CsTaO3 (caesium tantalate) in R3m, #160 by r2SCAN -> electronic permittivity by r2SCAN 4.45